Simulation summary

DFT (PBEsol) gives Fe5Pt4Pd (C2/m) a DOS within ~0.4 eV of EF of 0.766 states/eV per atom, a spin polarisation of the electronic states near the Fermi level of -33.29 % and a largest local spin magnetic moment μ_spin of 2.918 Bohr magnetons.